{"formula": "sphalerite (ZnS)", "case": "P interstitial (P_i)", "xc": "DD-RSH-CAM", "shortest P–S separation, defect charge +3 [Å]": 2.12, "shortest P–S separation, defect charge +1 [Å]": 2.14, "shortest P–S separation, defect charge 0 [Å]": 2.03, "shortest P–S separation, defect charge -1 [Å]": 2.08}